First-principles data

At the DFT-PBEsol level, neutral antisite Ni on the Se sublattice (Ni$_{\mathrm{Se}}$) in triclinic NiSe$_2$V$_2$O$_{10}$ (P-1, no. 2) (30-atom host supercell) shows a mean outward shift of the defect site's first shell of neighbours of 0.098 Å and a largest shift of a host atom of 0.416 Å.